r2SCAN run on BaO2H2(O2) in P-1 finished: shear modulus G = 26 GPa, Young's modulus (Y) = 66 GPa
r2SCAN run on Ta3ReS6 in P63/mcm finished: shear modulus G = 93 GPa, Young's modulus (Y) = 227 GPa
r2SCAN+rVV10 run on Tl2HgSe4 in Cmc21 finished: shear modulus G = 13 GPa, Young's modulus (Y) = 34 GPa
r2SCAN+rVV10 run on Tl4(SeO3)(SeO4) in Cm finished: shear modulus G = 9 GPa, Young's modulus (Y) = 25 GPa